Calculated properties

PET-OMat-S (machine-learned potential) run on Hf2TiRuN4 in Pmmm finished: lowest Γ-point phonon frequency excluding acoustic modes (imaginary reported as negative) = -176.6 cm⁻¹
HSE03 run on rhombohedral BaAl2TiO6 in #155 finished: computed energy band gap = 2.62 eV